Simulation summary

* rhombohedral Y₂Sc₂InN₅ [R3m, rhombohedral]: DFT (PBE) directional harmonic mean hole mass ⟨1/m_h*⟩⁻¹ 0.428 m_e
* GeZr2O6 [C222]: DFT (PBEsol) (remark: doubtful) directional harmonic mean hole mass ⟨1/m_h*⟩⁻¹ 3.167 m_e
* hexagonal GaAlCO [P6₃mc, hexagonal]: DFT (PBE) directional harmonic mean hole mass ⟨1/m_h*⟩⁻¹ 0.510 m_e
* HfSiO4 [R-3m]: optB86b-vdW directional harmonic mean hole mass ⟨1/m_h*⟩⁻¹ 0.953 m_e
* BaCaTi2O6 [R3m]: DFT (PBEsol) directional harmonic mean hole mass ⟨1/m_h*⟩⁻¹ 1.238 m_e
* rhombohedral ScY₂AlO₆ [R3, rhombohedral]: DFT (PBEsol) (remark: doubtful) directional harmonic mean hole mass ⟨1/m_h*⟩⁻¹ 1.808 m_e
* rock-salt magnesium sulfide [Fm-3m, cubic], +3.6% shear, axes [001] and [110]: optB88-vdW directional harmonic mean hole mass ⟨1/m_h*⟩⁻¹ 0.520 m_e, energy relative to the unstrained structure 4.055 meV per atom, σ_shear 2.048 GPa
* Cu2ZnTiSe4 [I-42m]: DFT (PBEsol) directional harmonic mean hole mass ⟨1/m_h*⟩⁻¹ 1.722 m_e